{"compound": "RbNaTiO₃", "space_group": "#63", "method": "DFT-r2SCAN", "STH binding energy [eV]": 0.72, "self-trapped hole level depth [eV]": 2.24}
{"compound": "YAlO3", "space_group": "R-3c", "method": "r2SCAN+rVV10", "STH binding energy [eV]": 0.47, "self-trapped hole level depth [eV]": 1.47}
{"compound": "Cs₂SbF₅", "space_group": "#63", "method": "DFT-r2SCAN", "STH binding energy [eV]": 1.41, "self-trapped hole level depth [eV]": 3.04}
{"compound": "Y₂O₂ICl", "space_group": "#99", "method": "r2SCAN+rVV10", "STH binding energy [eV]": 0.31, "self-trapped hole level depth [eV]": 1.14}